Computed values

Crystal; Space group; Case; Theory; Remark; E_surf [J/m2]
Mg4GaSn5(110) slab; #123; 7.1 Å slab; r2SCAN+D3(BJ)-ATM; -; 0.60
ordered Mg0.2Cd0.4Hg0.4S(100) slab; #119; 6.2 Å slab; PBEsol; -; 0.42
In3Ga4Ge2(10-10) slab; #189; 18.8 Å slab; SevenNet-l3i5 (machine-learned potential); -; 0.30
YMn2Ge2(100) slab; #139; 7.8 Å slab; BEEF-vdW; doubtful: it includes the strain energy of another functional's geometry; 1.70
Cu3Si2(10-11) slab; #166; 4.6 Å slab; HSE06; doubtful: it includes the strain energy of another functional's geometry; 1.01
Co2Ag2Cu(001) slab; #12; 11.0 Å slab; r²SCAN; -; 1.34
FeCr2Se4; C2/m; (010) surface, 7.2 Å film; HSE12; doubtful: it includes the strain energy of another functional's geometry; 0.80
Ca2Fe2Ge2N(010) slab; #12; 7.9 Å slab; r2SCAN+rVV10; doubtful: it includes the strain energy of another functional's geometry; 1.79